Simulation summary

formula; case; method; remark; result
acid hydrolysis of the Si–O bond in the SiO2 cluster model Si(OSiH3)(OH)2-OSiH3 by aqueous H3O⁺; 1 extra explicit H2O, 1 M etchant, associative mechanism; PBE0-D3(BJ)/SMD//B3LYP-D4; "this method missed its lab check; in ωB97M-V/SMD it lies below a neighboring minimum, so is no barrier from that side; with so few waters the separated reactants lie too high, so the etchant seems too reactive"; Gibbs energy of the first transition state relative to the separated reactants (Si-O forms and H transfer, 25 °C) 78.5 kJ/mol
Ge–Si bond-breaking reaction in the etching of SiGe by aqueous OH⁻ with N(CH3)4⁺, modeled by the Ge(SiH3)3-SiH3 cluster; extra explicit H2O: 3, etchant: 1 mol/L, preassociated, pathway: direct, no adduct; ωB97M-V/SMD//B3LYP-D4; "this method missed its lab check; in ωB97M-V/SMD it lies below a neighboring minimum, so is no barrier from that side"; Gibbs energy of the first transition state relative to the separated reactants (Ge-O forms and Ge-Si breaks, 25 °C) 110.2 kJ/mol
HF-induced Si-Cl cleavage in Si(SiH3)3-Cl (halogen-etched Si cluster model, aqueous); 3 additional explicit water molecules, 1 M etchant, associative mechanism; DLPNO-CCSD(T)/CBS//B3LYP-D4 plus ωB97M-V/SMD solvation; this method missed its lab check; "Gibbs energy of the first transition state relative to the separated reactants (Si-F forms and H transfer, 25 °C) 39.0 kJ/mol; Gibbs energy of the intermediate relative to the separated reactants (adduct, 25 °C) 24.2 kJ/mol; Gibbs energy of the product complex relative to the separated reactants (25 °C) 9.7 kJ/mol"
the aqueous cleavage of the Ge-O bond of GeF3-OSiH3 (a cluster model of SiGe's oxide) by acid hydrolysis with H3O⁺; 3 further explicit waters, etchant at 1 mol/L, associative path; ωB97M-V/C-PCM//B3LYP-D4; "this method missed its lab check; no saddle was found, so a constrained structure stands in for it"; Gibbs energy of the first transition state relative to the separated reactants (Ge-O forms and H transfer, 25 °C) 40.1 kJ/mol